DFT (LDA) gives SnSi2Ge3 [Imm2] (remark: doubtful) an average electron effective mass of 0.27 mₑ.
MACE-MPA-0 (machine-learned potential) predicts that a neutral O vacancy (4-fold site) in Hf2ZrTiO8 [I-42m] (24-atom cell, from the pure elements) has a ΔE$_{f}$ of 5.21 eV.
DFT (LDA) gives NbPt$_{2}$Se$_{6}$ [P$\bar{3}$m1] a DOS near E$_{F}$ (about ±0.4 eV) of 0.362 states/eV per atom.
DFT-HSE06 gives CrF$_{2}$ (010) [P2$_{1}$/c] (11.6 Å slab) an ionisation energy of 4.81 eV.
DFT-PBE gives MoGeSi (110) [I4mm] (11.5 Å slab) a DOS near E$_{F}$ (about ±0.2 eV) of 0.536 states/eV per atom.
DFT-PBEsol predicts that Hg$_{4}$S$_{2}$SeTe (010) [Cm] (6.5 Å slab) has an ionisation energy of 5.31 eV.
DFT-PBE gives WGeSi [I4mm] a volume per atom of 14.6 Å^3/atom.
rev-vdW-DF2 predicts that PbBi$_{2}$Te$_{4}$ [R3m] has a lattice parameter a of 4.469 Å, a unit-cell edge length c of 42.37 Å, a D$_{calc}$ of 7.720 g/cm^3, an average nearest-neighbour interatomic distance of 3.107 Å and an average layer spacing d$_{avg}$ of 14.12 Å. Measurements on PbBi2Te4 (trigonal, R-3m) find a density of 7.93 g/cm³ (X-ray density).
DFT-PBE gives ScAlN$_{2}$ (010) [Pmmn] (10.9 Å slab) (remark: doubtful: it includes the strain energy of another functional's geometry) a surface energy σ of 0.95 J/m².
DFT-PBE predicts that Hf$_{4}$CN (010) [Cmmm] (11.3 Å slab) has a WF of 3.38 eV.
DFT (LDA) gives the (11-20) surface of CdGa4As4S [R3m] (8.0 Å film) an electron affinity of 3.98 eV.
DFT-PBEsol gives Sr$_{3}$CdGe$_{4}$Si [Cm] a DOS near E$_{F}$ (about ±0.4 eV) of 0.263 states/eV per atom.